r2SCAN+rVV10 predicts that a cluster of 6 Rh atoms on a single layer of 1T-PtSe2 (lowest in energy among the heaped or upright isomers) has a shortest Rh-Rh distance within the cluster of 2.47 Å, a shortest distance to a surface Se atom of 2.31 Å, a net Bader charge on the cluster of 0.37 e, a net Hirshfeld spin moment on the cluster of 1.6 μB and an adhesion energy against the free cluster frozen in this shape (positive if bound) of 7.31 eV.
r2SCAN+rVV10 gives a supported Rh_5 cluster on surface-fluorinated α-Al2O3(0001) carrying 15.3 bridge-bonded F atoms/nm² (lowest in energy among the heaped or upright isomers) a shortest Rh-Rh distance within the cluster of 2.34 Å, a shortest distance to a surface F atom of 2.54 Å, a net Bader charge on the cluster of 0.07 e, a net Hirshfeld spin moment on the cluster of 4.9 μB and an adhesion energy against the free cluster frozen in this shape (positive if bound) of 0.65 eV.
r2SCAN+rVV10 predicts that monolayer MoSe2 with an adsorbed Rh_3 cluster (lowest in energy among the heaped or upright isomers) has a shortest Rh-Rh distance within the cluster of 2.43 Å, a shortest distance to a surface Se atom of 2.33 Å, a net Bader charge on the cluster of 0.09 e, a net Hirshfeld spin moment on the cluster of 2.5 μB and an adhesion energy against the free cluster frozen in this shape (positive if bound) of 4.35 eV.
PBEsol gives a supported Rh_3 cluster on the θ-TaN(0001) surface with a complete NH layer in the next N positions (lowest in energy among the heaped or upright isomers) (remark: an idealized termination) a shortest Rh-Rh distance within the cluster of 2.33 Å, a shortest distance to a surface N atom of 2.00 Å, a net Bader charge on the cluster of 0.23 e, a net Hirshfeld spin moment on the cluster of 1.2 μB and an adhesion energy against the free cluster frozen in this shape (positive if bound) of 2.64 eV.
r2SCAN+rVV10 gives Rh_5 cluster on the clean ZrN(100) surface (lowest in energy among the heaped or upright isomers) a shortest Rh-Rh distance within the cluster of 2.61 Å, a shortest distance to a surface N atom of 1.99 Å, a net Bader charge on the cluster of -2.37 e, a net Hirshfeld spin moment on the cluster of 0.0 μB and an adhesion energy against the free cluster frozen in this shape (positive if bound) of 14.44 eV.
r2SCAN+rVV10 gives Rh_6 cluster on the clean TaC(100) surface (lowest in energy among the heaped or upright isomers) a shortest Rh-Rh distance within the cluster of 2.54 Å, a shortest distance to a surface C atom of 1.92 Å, a net Bader charge on the cluster of -1.73 e, a net Hirshfeld spin moment on the cluster of 0.0 μB and an adhesion energy against the free cluster frozen in this shape (positive if bound) of 18.09 eV.
r2SCAN+rVV10 gives Rh ad-cluster of 4 atoms on Ru(0001) (lowest in energy among the heaped or upright isomers) a shortest Rh-Rh distance within the cluster of 2.46 Å, a shortest distance to a surface Ru atom of 2.50 Å, a net Bader charge on the cluster of -0.37 e, a net Hirshfeld spin moment on the cluster of 0.0 μB and an adhesion energy against the free cluster frozen in this shape (positive if bound) of 10.45 eV.
r2SCAN+rVV10 gives a 5-atom Rh cluster on bare WC(0001), ending in W (lowest heaped or upright form) a shortest Rh-Rh distance within the cluster of 2.45 Å, a shortest distance to a surface W atom of 2.48 Å, a net Bader charge on the cluster of -2.09 e, a net Hirshfeld spin moment on the cluster of 1.5 μB and an adhesion energy against the free cluster frozen in this shape (positive if bound) of 16.86 eV.
r2SCAN+rVV10 gives a 2-atom Rh cluster on bare MgO(100) (lowest heaped or upright form) a shortest Rh-Rh distance within the cluster of 2.24 Å, a shortest distance to a surface O atom of 2.02 Å, a net Bader charge on the cluster of -0.23 e, a net Hirshfeld spin moment on the cluster of 3.9 μB and an adhesion energy against the free cluster frozen in this shape (positive if bound) of 1.83 eV.
r2SCAN+rVV10 predicts that a 3-atom Rh cluster on TiN(111), with a full layer of O in the places of the next N, and H on one O in three (lowest in energy among the heaped or upright isomers) (remark: an idealized termination) has a shortest Rh-Rh distance within the cluster of 2.35 Å, a shortest distance to a surface O atom of 2.09 Å, a net Bader charge on the cluster of 0.23 e, a net Hirshfeld spin moment on the cluster of 4.8 μB and an adhesion energy against the free cluster frozen in this shape (positive if bound) of 2.33 eV.
r2SCAN+rVV10 predicts that a 6-atom Rh cluster on Cu(111) (lowest heaped or upright form) has a shortest Rh-Rh distance within the cluster of 2.51 Å, a shortest distance to a surface Cu atom of 2.45 Å, a net Bader charge on the cluster of -0.48 e, a net Hirshfeld spin moment on the cluster of 7.2 μB and an adhesion energy against the free cluster frozen in this shape (positive if bound) of 11.35 eV.
r2SCAN+rVV10 predicts that Rh_2 cluster on the clean TiC(100) surface (energetically preferred flat adsorption geometry) has a shortest Rh-Rh distance within the cluster of 2.83 Å, a shortest distance to a surface C atom of 1.94 Å, a net Bader charge on the cluster of -0.26 e, a net Hirshfeld spin moment on the cluster of 0.0 μB and an adhesion energy against the free cluster frozen in this shape (positive if bound) of 7.43 eV.
PBEsol gives Rh_4 cluster on the clean RuO2(110) surface (energetically preferred flat adsorption geometry) (remark: the slab's magnetism may be an artefact; its magnetic state differs between methods) a shortest Rh-Rh distance within the cluster of 2.36 Å, a shortest distance to a surface O atom of 1.98 Å, a net Bader charge on the cluster of 1.17 e, a net Hirshfeld spin moment on the cluster of 0.0 μB and an adhesion energy against the free cluster frozen in this shape (positive if bound) of 8.27 eV.
r2SCAN+rVV10 gives a supported Rh2 cluster on CH3-modified SiO2(101) (α-cristobalite phase, Si-CH3 density 4.9 nm⁻²) (lowest in energy among the heaped or upright isomers) a shortest Rh-Rh distance within the cluster of 2.24 Å, a shortest distance to a surface O atom of 2.52 Å, a net Bader charge on the cluster of 0.04 e, a net Hirshfeld spin moment on the cluster of 3.9 μB and an adhesion energy against the free cluster frozen in this shape (positive if bound) of 0.91 eV.
r2SCAN+rVV10 gives Rh 4-mer on Si(111) with a complete CH3 termination of one CH3 on every top Si atom (lowest in energy among the heaped or upright isomers) a shortest Rh-Rh distance within the cluster of 2.42 Å, a shortest distance to a surface H atom of 1.97 Å, a net Bader charge on the cluster of 0.05 e, a net Hirshfeld spin moment on the cluster of 0.0 μB and an adhesion energy against the free cluster frozen in this shape (positive if bound) of 1.42 eV.
r2SCAN+rVV10 predicts that a 6-atom Rh cluster on a single sheet of h-BN (energetically preferred flat adsorption geometry) has a shortest Rh-Rh distance within the cluster of 2.34 Å, a shortest distance to a surface N atom of 2.09 Å, a net Bader charge on the cluster of 0.18 e, a net Hirshfeld spin moment on the cluster of 3.9 μB and an adhesion energy against the free cluster frozen in this shape (positive if bound) of 1.77 eV.